DFT results

Bi2Sc2Sb2Te9, neutral antisite Sb on the Sc sublattice (SbSc) (site 1 of 2) in a sheet, 30-atom host supercell, chemical potentials taken from the elemental phases | HSE06 (remark: doubtful: it includes the strain energy of another functional's geometry) | energy of formation 3.38 eV
SnGeSb4Te8 (space group Pm) | r²SCAN+D3(BJ) (remark: doubtful: it includes the strain energy of another functional's geometry) | formation enthalpy -0.11 eV atom⁻¹
AuCu2 (space group I41/amd), (001) surface, 17.2 Å film | HSE06 | work function 4.70 eV
Y5Ge3 (space group P6_3/mcm), Y-site Hf (HfY) (8-fold site), substitution level 1/20 | OFR2 | density of states within about 0.4 eV of the Fermi energy 0.623 states/eV per atom
Au3La (space group P6_3/mmc) | PBEsol | formation enthalpy -0.64 eV atom⁻¹
alpha″-Fe8N (101) surface, 8.3-Å-thick slab | HSE06 | calculated energy band gap 0.00 eV
Ga12Mg (001) surface (space group Im-3), 11.6-Å-thick slab | HSE06 | density of states within about 0.2 eV of the Fermi energy 0.369 states/eV per atom
AlGa2PSb2 (space group P1), neutral vacancy on the Ga sublattice (VGa) (site 3 of 4), 36-atom host supercell, chemical potentials taken from the elemental phases | vdW-DF-cx (remark: doubtful: it includes the strain energy of another functional's geometry) | energy of formation 2.10 eV
HgCd4SeTe4 (100) surface (space group Imm2), 4.5-Å-thick slab | HSE06 | average nearest-neighbor distance ⟨dNN⟩ 2.696 Å | vertical distance between the film's topmost and bottommost nuclei 3.044 Å | minimum atomic pair distance r_min 2.589 Å
Hg4CdZn3Te8 (space group Cm) | Stillinger-Weber (force field) | volume per atom 31.6 Å^3/atom
hP12-WB2 (space group P63/mmc), Bi substituting for W, 25% Bi | r2SCAN | avg. dopant–NN distance (10 neighbors) 3.048 Å | lattice volume change on a per-atom basis 17.44 %
AlCoLa (100) surface (space group Pbcm), 5.6-Å-thick slab | PBEsol | density of states within about 0.2 eV of the Fermi energy 0.727 states/eV per atom
SrS2O6 (space group R3), sheet, 4 layers | r²SCAN+D3(BJ) (remark: doubtful) | electron affinity 2.09 eV
Sc3Sb2S (space group P-3m1), (11-20) surface, 7.8 Å film | LDA (remark: doubtful: it includes the strain energy of another functional's geometry) | surface energy 1.21 J/m²
Ru2ZrSi2 (space group I4/mmm), neutral antisite Si on the Zr sublattice (SiZr), 25-atom host supercell, chemical potentials taken from the elemental phases | HSE06 (remark: doubtful: it includes the strain energy of another functional's geometry) | energy of formation 4.22 eV
SrRhZn (space group Pnma) | r2SCAN | formation enthalpy -0.36 eV atom⁻¹
CaMg6In4 (space group P-6m2), neutral Mg vacancy (11-fold site), 33-atom cell | r2SCAN | density of states within about 0.4 eV of the Fermi energy 0.348 states/eV per atom
AuPd4 (space group Immm), neutral vacancy on the Pd sublattice (VPd) (next to 1 Au and 11 Pd), 35 atoms per supercell | HISS | density of states within about 0.4 eV of the Fermi energy 0.882 states/eV per atom
Pb2KC2O6F (space group P6_3/mmc), nanosheet, 1-layer-thick film | r²SCAN+rVV10 | electron affinity 1.76 eV
ZnCoMn2, (110)-oriented slab, around 8 angstroms thick, outermost zinc swapped out for germanium | HSE12s (remark: doubtful) | work function 4.34 eV
In2TlRbI4 (space group P2/m), Tl-site Cd (CdTl), substitution level 1/4 | r2SCAN | substitutional energy 1.51 eV
AgTe3I (space group Pmna), Te-site As (AsTe) (3-fold site), substitution level 1/24 | mBEEF (remark: doubtful: it includes the strain energy of another functional's geometry) | substitutional energy 0.93 eV
La3Sb2S (space group P-3m1), neutral Sb self-interstitial (Sb_i), 24-atom host supercell, chemical potentials taken from the elemental phases | MS-PBEl (remark: doubtful: it includes the strain energy of another functional's geometry) | energy of formation 1.79 eV
SnS2, S-site Sb (SbS) in a sheet, substitution level 1/24 | r2SCAN | calculated largest spacing between adjacent energy levels near the Fermi level 0.983 eV | calculated HOMO-LUMO gap 0.000 eV